First-principles data

Formula & Space group & System & Method & Remark & Result \\
\hline
Heusler LuCu2In & - & - & r2SCAN meta-GGA & - & electronic DOS in a window of about ±0.2 eV centered on the Fermi energy 0.314 states/eV per atom; average electron speed at the Fermi level 7.348 10⁵ m/s \\
MoAs & I4_1md & - & revPBE & - & electronic DOS in a window of about ±0.2 eV centered on the Fermi energy 0.753 states/eV per atom; average electron speed at the Fermi level 3.213 10⁵ m/s \\
delta2-MoN & - & ε_[0001] = -3%, uniaxial & DFT-LDA & - & electronic DOS in a window of about ±0.2 eV centered on the Fermi energy 0.437 states/eV per atom; average electron speed at the Fermi level 7.228 10⁵ m/s; E_strain 20.32 meV atom⁻¹; uniaxial stress σ (positive in tension) -21.89 GPa \\
NiAl2 & P-3m1 & ε_[0001] = -1.6%, uniaxial & DFT (PBEsol) & - & electronic DOS in a window of about ±0.2 eV centered on the Fermi energy 0.409 states/eV per atom; E_strain 3.133 meV atom⁻¹; uniaxial stress σ (positive in tension) -4.519 GPa \\
HfVPtTe6 & P3m1 & ε_biax = +1.5% in the (0001) plane, all other strains zero & PBE+D3(BJ) & - & electronic DOS in a window of about ±0.2 eV centered on the Fermi energy 0.517 states/eV per atom; spin polarization near EF 52.97 %; largest atomic spin magnetic moment 1.703 Bohr magnetons; E_strain 4.512 meV atom⁻¹; mean in-plane stress σ∥ (positive = tensile) 1.815 GPa \\
Co2NiCu2 & P3m1 & ε_[0001] = +0.75%, uniaxial & DFT (PBEsol) & doubtful & electronic DOS in a window of about ±0.2 eV centered on the Fermi energy 0.845 states/eV per atom; spin polarization near EF -60.72 %; E_strain 0.602 meV atom⁻¹ \\
VMoSeTe3 & - & sheet, +1.2% biaxial strain in its plane & DFT (PBEsol) & - & electronic DOS in a window of about ±0.2 eV centered on the Fermi energy 0.556 states/eV per atom; spin polarization near EF -20.42 %; largest atomic spin magnetic moment 0.625 Bohr magnetons; E_strain 2.508 meV atom⁻¹; mean in-plane stress (σxx + σyy)/2 (negative in compression) 1.076 N/m \\
Hf2GeSi3 & C2 & on the lattice of Ti2GeSi3 & r2SCAN meta-GGA & - & electronic DOS in a window of about ±0.2 eV centered on the Fermi energy 0.256 states/eV per atom \\